Calculated properties

Task: estimate the GGA-PBEsol result for Rh$_{5}$NiTiHf (space group P4/mmm, no. 123).
Answer: computed band-gap energy 0.00 eV

Task: estimate the G0W0 with spin-orbit coupling result for CdNa$_{6}$O$_{4}$ (space group P4$_{2}$/nmc, no. 137).
Answer: computed band-gap energy 3.65 eV

Q: What does r²SCAN give for MgGa3 (space group Pm-3m)?
A: The computed band-gap energy is 0.00 eV.

Q: What does r²SCAN+rVV10 give for Bi$_{2}$BrF$_{7}$ (space group Cm, no. 8)?
A: The computed band-gap energy is 3.25 eV.

Q: What does r²SCAN give for TaTi$_{3}$KO$_{9}$ (space group Pmn2$_{1}$, no. 31)?
A: The computed band-gap energy is 3.31 eV.

Task: estimate the r²SCAN+rVV10 result for SiB$_{2}$O$_{5}$ (space group C2, no. 5).
Answer: computed band-gap energy 6.48 eV

Task: estimate the HSE result for KI$_{2}$Cl (space group P2/m, no. 10).
Answer: computed band-gap energy 2.04 eV

Q: What does HSE give for cubic GeTe?
A: The computed band-gap energy is 0.39 eV.
In experiments on GeTe (amorphous), the optical gap is 0.7 eV (298 K, Tauc gap).